DFT results

HfTaPt4 (Cmmm)
functional: PBEsol
volume: 16 Å3/atom

AsTeS (#12)
functional: LDA
calculated E_g^dir: 0.512 eV

BaCdSe2 (#194)
functional: LDA
remark: doubtful: it includes the strain energy of another functional's geometry
enthalpy of formation: -1.2 eV per atom

HfNb5 (#65)
functional: PET-OMat-S (machine-learned potential)
bulk modulus B: 146 GPa

Mg2Zn4Se3Te3 (#156)
functional: r²SCAN
calculated E_g^dir: 1.146 eV

trigonal barium disilicide (#164), (11-20)-plane biaxial strain: -2.25%, cell clamped out of plane
functional: PBEsol
intrinsic resistivity at 300 K: 25 micro-ohm cm

NaRhF6 (#148)
functional: r²SCAN+D3(BJ)-ATM
mean density of states in a window of roughly ±0.2 eV centred on E_F: 0.681 states/eV per atom
spin polarisation of the electronic states near the Fermi level: -100 %
largest local magnetic moment (spin contribution): 1.097 Bohr magnetons

MgScAu2Si2 (#187)
functional: PBEsol
bulk modulus B: 114 GPa

Ta2HfB6 (#191)
functional: PBEsol
minimum optical phonon frequency ω_min at the Γ point (imaginary modes negative): 165.5 1/cm
ρ_ph(300 K) in the ab plane: 7.556 micro-ohm cm
c-axis electron-phonon resistivity at 300 K: 7.348 micro-ohm cm
e-ph coupling constant: 0.473
electron mean free path (EMFP) at 300 K: 11.44 nm

ordered Sn0.8Ge0.2 (#87)
functional: r²SCAN
remark: doubtful: a reported test of magnetic order or of stability may not show what is said of it
mean density of states in a window of roughly ±0.4 eV centred on E_F: 0.546 states/eV per atom
highest zone-center phonon frequency of the computed cell: 111.7 1/cm

MnNi5P (#123)
functional: HSE06
remark: doubtful
enthalpy of formation: -0.4 eV per atom

Na2LiInBr4Cl2 (#1)
functional: HSE06
remark: doubtful: it includes the strain energy of another functional's geometry
excess enthalpy over a mechanical mixture of R3 Na2LiInBr6 and R3 Na2LiInCl6: 0.591 meV per atom

MoRh (#123)
functional: r²SCAN
mean density of states in a window of roughly ±0.4 eV centred on E_F: 0.590 states/eV per atom
highest zone-center phonon frequency of the computed cell: 236.3 1/cm

Hf3Nb5Ru4 (#139), -2% uniaxial deformation along [001]
functional: LDA
mean density of states in a window of roughly ±0.4 eV centred on E_F: 0.850 states/eV per atom

Ba2AuN (R3m)
functional: HSE06
calculated energy gap: 1.4 eV

Ti3GaC2 MAX phase
functional: PET-MAD-S 1.6 (machine-learned potential)
bulk modulus B: 156 GPa

WNbFe (#74)
functional: PBEsol+SOC
magnetic moment: 0.4 μ_B/atom

YScN2 (#12)
functional: HISS
remark: doubtful
conduction-band effective mass: 0.28 m₀

Zr2AlN3 (#71)
functional: PBEsol
enthalpy of formation: -1.6 eV per atom

GaAl4As2Sb3 (I-4m2)
functional: vdW-DF-cx
calculated E_g^dir: 0.980 eV

NaAg2YCl6 (#148)
functional: TM
volume: 25 Å3/atom

LaMgAg2In2 (#164)
functional: PBEsol
minimum optical phonon frequency ω_min at the Γ point (imaginary modes negative): 49.43 1/cm
ρ_ph(300 K) in the ab plane: 37.76 micro-ohm cm
c-axis electron-phonon resistivity at 300 K: 40.00 micro-ohm cm
e-ph coupling constant: 0.700
electron mean free path (EMFP) at 300 K: 4.255 nm

MgCu5 (#191)
functional: HSE06
calculated energy gap: 0.0 eV

Nb2Mo2CN3 (#6)
functional: HSE06
remark: doubtful: it includes the strain energy of another functional's geometry
enthalpy of formation: -0.8 eV per atom

In5Ga2P7 (#160)
functional: PBE0
calculated E_g^dir: 2.083 eV

InNiSn (P42/mmc)
functional: PBEsol
calculated energy gap: 0.0 eV

SrCa2LaNi (#123)
functional: HSE06
remark: without LO-TO splitting
top zone-centre optical mode: 180 1/cm

W3Sn (Pm-3n)
functional: HSE06
mean density of states in a window of roughly ±0.2 eV centred on E_F: 0.463 states/eV per atom

ordered Ba0.5Sr0.5Cu2 (#191)
functional: HSE06
remark: doubtful: it includes the strain energy of another functional's geometry
enthalpy of formation: 0.0 eV per atom

RbScS2 (#194)
functional: PBEsol
calculated energy gap: 1.7 eV

ordered Cu2Sn0.5Ge0.5S3 (#8), (100)-plane biaxial strain: +3%, cell clamped out of plane
functional: r²SCAN
remark: without LO-TO splitting
top zone-centre optical mode: 344 1/cm

Ir4Se3SF4 (#160)
functional: r²SCAN+D3(BJ)
directional harmonic mean hole mass ⟨1/m_h*⟩⁻¹: 0.856 m₀
highest zone-center phonon frequency of the computed cell: 425.9 1/cm
excess enthalpy over a mechanical mixture of R3m IrSF and R3m IrSeF: 0.129 meV per atom